Computed values

Q: What does SCAN give for SrMgYWO$_{6}$ (Cm) (remark: doubtful: it includes the strain energy of another functional's geometry)?
A: The formation energy from the elements is -2.93 eV atom⁻¹.

Task: estimate the mBJ result for ordered SbGaS$_{2.5}$Se$_{0.5}$ (C2).
Answer: theoretical energy band gap 1.83 eV

Q: What does BEEF-vdW give for Cu$_{2}$PbGe$_{3}$As$_{6}$ (P1) (remark: doubtful: it includes the strain energy of another functional's geometry)?
A: The ΔH$_{mix}$ relative to CuGe$_{2}$As$_{3}$ (Cc) and CuPb$_{2}$As$_{3}$ (Cc) is 11.10 meV per atom.

Task: estimate the r²SCAN result for hexagonal Mn$_{3}$Ge (ε$_{biax}$ = +1.2% in the (11$\bar{2}$0) plane).
Answer: average volume per atom 14.4 Å³ per atom

Q: What does HSE06 give for SrH$_{2}$PbO$_{2}$Cl$_{2}$ (Cm)?
A: The average volume per atom is 18.3 Å³ per atom.

Task: estimate the r2SCAN+SOC result for B$_{2}$Ga$_{4}$As$_{3}$Sb$_{3}$ (P3m1).
Answer: theoretical energy band gap 0.00 eV

Task: estimate the rSCAN result for Cr$_{2}$Mn$_{3}$Al (P4/mmm) (under 20 GPa pressure).
Answer: average volume per atom 10.4 Å³ per atom

Q: What does LDA give for Nb$_{3}$Zn (Pm$\bar{3}$m)?
A: The near-Fermi-level density of states (DOS, window half-width ≈ 0.2 eV) is 1.197 states/eV per atom.

Task: estimate the PBEsol result for Ca$_{4}$PCl$_{5}$ (C2/m) (under uniaxial strain of +2% in the [100] direction, other dimensions fixed).
Answer: theoretical energy band gap 1.82 eV

Q: What does PET-OMat-S (machine-learned potential) give for HfAuAg$_{2}$ (I4/mmm)?
A: The formation energy from the elements is -0.15 eV atom⁻¹.

Task: estimate the HSE06 result for MgZn$_{2}$SbAs (C2/m).
Answer: theoretical energy band gap 0.00 eV

Q: What does LDA give for MgYAlPb$_{2}$ (P3m1)?
A: The average volume per atom is 26.1 Å³ per atom.

Q: What does MS1 give for Ba$_{2}$BiNbO$_{6}$ (R$\bar{3}$) (ε$_{biax}$ = +2% in the (0001) plane)?
A: The average volume per atom is 16.2 Å³ per atom.

Q: What does PBEsol on HSE06 bands+SOC give for ordered Ge$_{0.25}$Si$_{0.75}$ (P$\bar{4}$m2) ([100]–[001] shear strain: +4.5%) (remark: doubtful)?
A: The 300 K electron mobility averaged over x, y and z is 1520 cm²/Vs.

Task: estimate the r²SCAN result for Ti$_{3}$Co$_{6}$NiPt$_{2}$ (C2/m) (remark: doubtful).
Answer: average distance between Pt and its 12 nearest neighbours 2.618 Å and average distance between Ni and its 12 nearest neighbours 2.579 Å

Q: What does rev-vdW-DF2 give for ZrAgCuSn (F$\bar{4}$3m) (remark: doubtful: it includes the strain energy of another functional's geometry)?
A: The formation energy from the elements is -0.09 eV atom⁻¹.